Calculated properties

compound  symmetry  case  method  remark  result
ordered In₀.₅Ga₀.₅Se  P6₃mc  2D slab, 4-layer  optB88-vdW  -  electron effective mass 0.14 m0
WMoN2  P3m1  Mn substituting for Mo (site 2 of 2), 1 in 8  DFT-PBEsol  -  density of states N(E) averaged over approximately E_F ± 0.4 eV 0.395 states/eV per atom; spin polarization P close to the Fermi level 2.65 %; total magnetization of the cell 2.477 μB; largest on-site spin moment 2.774 μB
Mg₂HgSeTe₂  I4̄m2  Hg(Mg) (q = 0) defect, 30-atom supercell, +2.4% in-plane biaxial strain, (001)-oriented in the ordered crystal's frame  DFT-PBEsol  -  mean outward relaxation of the nearest neighbours around the defect 0.068 angstrom; largest displacement of a host atom 0.086 angstrom
D022 TaAl₃  -  (100) surface, d_slab = 9.7 Å  EAM (force field)  -  surface energy σ 1.05 J/m^2
Ni₆GaSi  P4/mmm  -  DFT-r2SCAN  doubtful  density of states N(E) averaged over approximately E_F ± 0.4 eV 0.584 states/eV per atom; spin polarization P close to the Fermi level -40.44 %
KScHfSnO₆  Pm  -  PW91  -  electron effective mass 0.46 m0
ThNiIn  P-62m  -  r2SCAN+rVV10  -  calculated VBM–CBM gap 0.00 eV
TiNbB2  Amm2  Zr substituting for Ti, 1 in 7  r2SCAN+D3(BJ)  -  substitution energy 0.74 eV
Zn₃SSeTe  P3m1  (112̄0) surface, d_slab = 6.0 Å  DFT-PBEsol  -  mean NN distance 2.369 angstrom; slab thickness between the outermost nuclei 4.747 angstrom; min. internuclear distance 2.254 angstrom
Bi₃SbSeTe₅  Cm  2D slab, 3-layer  MACE-MPA-0+D3(BJ) (machine-learned potential)  -  cleavage energy 0.45 J/m^2
RuFe₂  Fmmm  (100) surface, d_slab = 7.2 Å  PET-OMat-S (machine-learned potential)  -  surface energy σ 2.52 J/m^2
K3NaCr2O8  P-3m1  neutral Cr vacancy, 28-atom cell, from the pure elements  DFT-r2SCAN  doubtful: it includes the strain energy of another functional's geometry  defect formation enthalpy ΔH_f 14.17 eV
thortveitite-type Sc₂Si₂O₇  -  Mg(Sc) defect, 25% Mg doping  DFT-PBE  -  total magnetization of the cell 0.999 μB; largest on-site spin moment 0.166 μB
hexagonal ZnSe  -  Sb(Zn) defect, 1 out of 18  DFT-PBE  -  a 4.090 angstrom; lattice constant c 6.741 angstrom; average of the 4 shortest interatomic distances from the doping site 2.816 angstrom; relative change in volume per atom 3.343 %
ZrVS₄  Pc  -  DFT-PBEsol  -  ΔE_f -1.07 eV/atom
BN  P-6m2  sheet, 1 layer  rev-vdW-DF2  -  cleavage energy 0.35 J/m^2
MoSeTe  -  2D slab  DFT-PBE  doubtful  density of states N(E) averaged over approximately E_F ± 0.4 eV 0.280 states/eV per atom
Hf2ZrCN2  Imm2  neutral Hf vacancy (site 2 of 2), under -1% of biaxial strain in the (001) plane (on the ordered crystal's own axes), 30-atom cell  DFT (LDA)  -  density of states N(E) averaged over approximately E_F ± 0.4 eV 0.208 states/eV per atom
Al₃PAsSb  Imm2  (010) surface, d_slab = 4.1 Å  PBE+D3(BJ)  -  VBM depth below vacuum 5.15 eV
SnSi4CGe4  Imm2  -  DFT-PBE  -  density of states N(E) averaged over approximately E_F ± 0.2 eV 0.112 states/eV per atom; G_VRH 50.31 GPa; E_Hill 124.2 GPa; Hill-averaged Poisson ratio 0.234; empirically estimated Vickers hardness 7.597 GPa; longitudinal sound velocity v_l (polycrystalline) 5.810 km s⁻¹
InAl₂P₂As  P3m1  Se(As) defect, 1 out of 9  r2SCAN+D3(BJ)-ATM  doubtful  substitution energy 0.48 eV
Ag  -  (10-10) film, about 10 Å thick, with Cu for the outermost Ag  DFT-PBEsol  -  E_vac − E_F 4.64 eV
AuCuSn₈  C222  (010) surface, d_slab = 17.4 Å  DFT-r2SCAN  doubtful: it includes the strain energy of another functional's geometry  surface energy σ 0.41 J/m^2
monoclinic ZrO₂  P2₁/c  (010) surface, d_slab = 7.9 Å  DFT-PBE  -  VBM depth below vacuum 3.72 eV